First-principles data

| formula | space group | theory | result |
|---|---|---|---|
| Zn$_{5}$Co$_{6}$Zr | Cmmm | r2SCAN | n(Zr 4d) per atom summed over filled states 3.6; centroid of the occupied Zr 4d PDOS (E$_{F}$ = 0) -2.44 eV; n(Co 3d) per atom summed over filled states 8.0; centroid of the occupied Co 3d PDOS (E$_{F}$ = 0) -1.89 eV; n(Zn 3d) per atom summed over filled states 9.9; centroid of the occupied Zn 3d PDOS (E$_{F}$ = 0) -7.18 eV |
| HgPbTl$_{2}$Br$_{4}$ | C2/m | r²SCAN+rVV10 shifted to the HSE06 gap | calculated excess of the optical onset over the energy gap 0.55 eV; E$_{onset}$ (direct absorption, α = 10/μm) 3.31 eV; coefficient of direct absorption for 589 nm light 0.00 per μm; theoretical maximum power conversion efficiency of a 0.5 μm thick solar cell from direct absorption 5.8 % |